Calculated properties

CuAu-type InCuSe₂ by LDA => formation energy per atom -0.4 eV/atom; vs observed: InCuSe2 (I-42d): formation enthalpy -200 kJ/mol
Ga4NSbPAs (space group I-4) by r²SCAN => formation energy per atom -0.3 eV/atom
Al5NAs2PSb (space group Cm) by PBEsol => formation energy per atom -0.4 eV/atom
CaZnOS (space group P63mc) by r2SCAN+rVV10 => formation energy per atom -2.1 eV/atom
tetragonal Pt₇Co (space group I4/mmm) by PBEsol => formation energy per atom 0.0 eV/atom
TiNiGa (space group I4mm) by MACE-MPA-0 (machine-learned potential) => formation energy per atom -0.4 eV/atom
Ti8Ni2AgPd (space group I4/mmm) by r²SCAN => formation energy per atom -0.3 eV/atom
orthorhombic Pt₃Cu₂La (space group Cmmm) by r²SCAN => formation energy per atom -0.7 eV/atom
monoclinic SnCdSr₄P₂As₂ (space group Pm) by SCAN (remark: doubtful: it includes the strain energy of another functional's geometry) => formation energy per atom -1.0 eV/atom
monoclinic MgSr₂B₂S₆ (space group C2/m) by r²SCAN => formation energy per atom -1.4 eV/atom
GaAl3N3P (space group P3m1) by r²SCAN (remark: doubtful: it includes the strain energy of another functional's geometry) => formation energy per atom -1.0 eV/atom
Be4Te3O (space group P-43m) by r²SCAN => formation energy per atom -0.7 eV/atom